When gas-phase CrO⁺ production via e⁻ + CrO(OH) → CrO⁺ + OH + 2e⁻ is calculated with PBE0-D3(BJ)//ωB97X-D3(BJ) (remark: not checked against measurements), the thermodynamic threshold (T = 0 K) is 12.61 eV.
We ran B2GP-PLYP-D3(BJ)//ωB97X-D3(BJ) on the BiBr₂⁻ + Br dissociation channel of electron attachment to an isolated BiBr₃ molecule (remark: not checked against measurements) and found that its thermodynamic threshold (T = 0 K) is 0.10 eV.